Simulation summary

OH-terminated α-cristobalite SiO2(101) with 4.9 OH nm⁻² as single silanols, reaction O-Ta(NMe2)4* → O-TaH(NMe2)3* + MeN=CH2 (β-hydride elimination; following O-H* + Ta(NMe2)5 → O-Ta(NMe2)4* + HNMe2; the grafted Ta is bonded to one O of the surface), simulation cell of area 1.63 nm² by HSE06-D3(BJ)//r²SCAN+rVV10 (remark: not checked against measurements; a lower path may exist; the saddle may be that of another motion) -> activation energy E_a 1.92 eV, reverse activation energy relative to the adsorbed products 0.13 eV, overall barrier for reaction and desorption, taken as the largest uphill energy difference from any earlier to any later state 2.19 eV
H-covered Ge(111) with one adatom bound to each topmost Ge, etch step (*Ge)SiHF2 → *GeH + SiF2(g) (SiF2 leaving), in-plane cell area of 1.25 nm² by r²SCAN+rVV10 (remark: this method missed its lab check on barriers) -> reaction barrier height 2.42 eV
otherwise adsorbate-free Ge(001)-(2×1), reaction SiH2* → SiH* + H* (decomposition of an adsorbed fragment; the group's H moves to a surface Ge atom that is two bonds from its site) bridging the two atoms of one dimer (Ge and Sn), surface supercell of 2.56 nm² by RPBE//r²SCAN+rVV10 (remark: r2SCAN+rVV10 missed its lab check on barriers; the surface rearranged as it relaxed) -> forward activation energy, maximum minimum-to-transition-state rise 1.14 eV
bare p(2×2)-reconstructed Si(100) surface (buckled dimers), etch step CF3I(g) → CF3 (on 1 Si) + I (on 1 Si) (CF3I breaking its C-I bond), in-plane cell area of 1.18 nm² by RPBE//r²SCAN+rVV10 (remark: not checked against measurements) -> ΔE‡ relative to the adsorbed reactants 0.44 eV, E(TS) − E(separated reactants) 0.24 eV, reverse barrier 2.58 eV
bare a-HfO2, etch step (*Br)2(*O)2HfBr2 → the surface without it + HfBr4(g) (HfBr4 leaving; once the site has reacted with 4 HBr), cell area 1.19 nm² by ωB97M-V//r²SCAN+rVV10 (remark: not checked against measurements; a lower path may exist; it's only for a move to another site; one patch of a glass that a learned potential made; the saddle may be that of another motion) -> barrier height 0.70 eV
otherwise clean (110)-oriented InP surface, reaction CH3* + H* → CH4(g) (recombinative desorption) at two top atoms that face each other across a trough (In-CH3 and P-H), surface supercell of 1.47 nm² by ωB97M-V//r²SCAN+rVV10 (remark: r2SCAN+rVV10 missed its lab check on barriers) -> forward activation energy 1.41 eV, reverse activation energy from the adsorbed products 2.09 eV
bare α-Al2O3(1-102), etch step CF3I(g) → CF3 (on 1 Al and 1 O) + I (on 2 Al) (CF3I breaking its C-I bond), 1.22 nm² cell by rev-vdW-DF2//r²SCAN+rVV10 (remark: not checked against measurements) -> ΔE‡ relative to the adsorbed reactants 1.62 eV, E(TS) − E(separated reactants) 0.99 eV, reverse barrier 2.74 eV, overall activation barrier ΔE‡ (largest uphill difference between any state and a subsequent one) 1.62 eV
AlN(10-10) facet whose top Al atoms each carry one NH2 and whose top N atoms each carry one H, etch step *Al + *NH + HF(g) + NH3(g) → *Al-F + *NH-H + NH3(g) (HF splitting its H-F bond over Al and NH, with NH3 as the proton's relay), in-plane cell area of 0.93 nm² by HSE06-D3(BJ)//r²SCAN+rVV10 (remark: not checked against measurements; a barrierless path may exist; a higher saddle may lie on the way; other bonds change too; the saddle covers only a later part of the step) -> activation energy, E_a, relative to an intermediate 0.54 eV, E(TS) − E(separated reactants) -0.93 eV, overall reaction barrier, taken as the greatest climb from any state to a later one on the energy profile including desorption 0.95 eV
diamond (110) face with all other surface sites capped by H atoms, reaction SiH2(g) → SiH2* (addition to dangling bonds; one Si atom bonds to the bare site) at a bare C atom, H* on an C next to the site, 1.07 nm² cell by r²SCAN+rVV10 (remark: this method missed its lab check on barriers; no saddle was found) -> forward barrier from the beginning of the reaction path 0.00 eV
4H-SiC(0001), with one OH on each top Si atom, reaction O-H* + AlMe3 → O-AlMe2* + CH4 (first ligand exchange), 0.98 nm² cell by HSE06-D3(BJ)//r²SCAN+rVV10 (remark: r2SCAN+rVV10 missed its lab check on barriers; a lower path may exist; on the hexagonally stacked one of this polytype's two terraces) -> barrier height ΔE‡ referenced to the adsorbed reactant state 0.55 eV, ΔE‡ relative to separated reactants -0.26 eV, reverse activation energy relative to the adsorbed products 2.28 eV, overall barrier for reaction and desorption, taken as the largest uphill energy difference from any earlier to any later state 0.55 eV
β-Si3N4(0001) slab whose surface carries 6.0 F atoms and 6.0 NH species per nm², ligand transfer F* + SiCl(CH3)3 → Cl* + SiF(CH3)3, which hands Cl to a top Si atom (originally bonded to 3 N and 1 F), cell area 1.50 nm² by ωB97M-V//r²SCAN+rVV10 (remark: r2SCAN+rVV10 missed its lab check on barriers) -> intrinsic barrier from the adsorbed state 2.40 eV, energy of the transition state relative to the isolated reactants 1.91 eV, reverse activation energy from the adsorbed products 2.30 eV, effective barrier including desorption, defined as the largest rise from any state to a later state 2.40 eV
five-coordinate site of α-AlF3(01-12), ligand transfer F* + AlCl(CH3)2 → Cl* + AlF(CH3)2, which hands Cl to a top Al atom (originally bonded to 5 F; already with 2 Cl in place of as many F), cell area 1.92 nm² by RPBE//r²SCAN+rVV10 (remark: r2SCAN+rVV10 missed its lab check on barriers; a higher saddle may lie on the way; a lower path may exist; other bonds change too; the barrier may be largely the molecule's release from another site) -> intrinsic barrier from the adsorbed state 2.58 eV, energy of the transition state relative to the isolated reactants 1.63 eV, reverse activation energy from the adsorbed products 0.58 eV
bare GaP(110), etch step CF4(g) → CF3 (near the surface, with no covalent bond to it) + F (on 1 Ga) (CF4 breaking its C-F bond), 1.25 nm² cell by RPBE//r²SCAN+rVV10 (remark: not checked against measurements; a spin crossing wasn't calculated) -> intrinsic barrier from the adsorbed state 1.97 eV, energy of the transition state relative to the isolated reactants 2.14 eV, E_a,overall (largest rise from any state to a later one) 2.15 eV
hexacoordinate site on the (01-12) face of GaF3, ligand transfer F* + TiCl4 → Cl* + TiFCl3, which hands Cl to a top Ga atom (originally bonded to 6 F), cell area 2.01 nm² by rev-vdW-DF2//r²SCAN+rVV10 (remark: r2SCAN+rVV10 missed its lab check on barriers; a higher saddle may lie on the way; the saddle covers only part of the step; the saddle may be that of another motion) -> intrinsic barrier from the adsorbed state 0.72 eV, energy of the transition state relative to the isolated reactants -0.50 eV, reverse activation energy from the adsorbed products 0.21 eV
GaAs(110), with one OH on each top Ga and one H on each top As, etch step *Ga + *OH + HF(g) + NH3(g) → *Ga-F + H2O(g) + NH3(g) (HF turning OH into H2O, with NH3 as the proton's relay), 1.35 nm² cell by HSE06-D3(BJ)//r²SCAN+rVV10 (remark: not checked against measurements; a lower path may exist; the surface is metastable, as it has a lower form) -> intrinsic barrier from the adsorbed state 0.27 eV, energy of the transition state relative to the isolated reactants -1.03 eV, reverse activation energy from the adsorbed products 0.47 eV, effective barrier including desorption, defined as the largest rise from any state to a later state 1.15 eV
Si0.5Ge0.5(100)(2×1) with two Cl per dimer (one on each atom), etch step Cl2(g) → Cl (held as an anion, near the surface but with no covalent bond to it) + Cl (on a further Ge and a further Si), with the surface's Ge-Si parted (the first reaction of Cl2 near the Si-Ge back bond of (*Ge)2(*GeCl)SiCl), near the site: one Ge that starts bonded to Si at 2.38, Ge at 2.44, Ge at 2.44 and Ge at 2.45 Å, 1.22 nm² cell by RPBE//r²SCAN+rVV10 (remark: r2SCAN+rVV10 missed its lab check on barriers; another bond may react more easily; one random arrangement of the alloy) -> ΔE‡ relative to the adsorbed reactants 1.04 eV, E(TS) − E(separated reactants) 1.13 eV, reverse barrier 0.43 eV, overall activation barrier ΔE‡ (largest uphill difference between any state and a subsequent one) 1.13 eV